DFT results

According to r2SCAN with spin–orbit coupling, Ti3FeNi2 (P4/mmm) has a magnetic anisotropy constant K of -0.059 MJ/m³ and a magnetic anisotropy ΔE of -0.029 meV per magnetic atom.
At the r2SCAN with spin–orbit coupling level, Zn2FeAl3O8 (R-3m) shows a magnetic anisotropy constant K of 0.025 MJ/m³ and a magnetic anisotropy ΔE of 0.021 meV per magnetic atom.
According to r2SCAN with spin–orbit coupling, Sr2CrSnO6 (C2/m) has a magnetic anisotropy constant K of 0.016 MJ/m³ and a magnetic anisotropy ΔE of 0.012 meV per magnetic atom.
According to r2SCAN with spin–orbit coupling, Ni5Ru (Pmmn) has a magnetic anisotropy constant K of 0.040 MJ/m³ and a magnetic anisotropy ΔE of 0.0028 meV per magnetic atom.